Calculated properties

VWAsP (010) surface (space group No. 31), film thickness 17.1 Å
functional: r2SCAN
surface energy per unit area: 2.13 J/m2

Sr2AgZn (110) surface (space group No. 123), film thickness 10.9 Å
functional: LDA
vacuum work function: 1.89 eV